Formula, Symmetry, System, Method, Remark, Trap level Et − Ev (+2/+1) [eV], Trap depth Ec − Et (+2/+1) [eV]
monoclinic HfO2, P21/c, "interstitial Au, net spin 1 μB at charge +2 and 0 μB at charge +1", DFT (r2SCAN), one charge is never the lowest (negative U); this method missed its lab check, 1.40, 3.18